Computed values

Q: What does HSEsol give for Cs7NaHg4Ge4Te16 (C2, no. 5)?
A: The heat of formation is -0.61 eV atom⁻¹.

Q: What does r2SCAN give for Ag2MgSiTe4 (I-42m, no. 121)?
A: The computed direct gap Eg^dir is 0.97 eV.